Calculated properties

Q: What does SevenNet-l3i5 (machine-learned potential) give for Sn4In2PdSr2(101) (I4/mmm) (22.7 Å film)?
A: The specific surface energy is 0.46 J m⁻².